Calculated properties

When V_O in low-density a-InGaZnO<sub>4</sub> (4.75 g/cm³) (S1 (168-atom structural model)) is calculated with DFT (r2SCAN) (remark: a learned potential made the glass; not checked against measurements), the long-range migration barrier from the deepest site (charge +2) is 1.43 eV.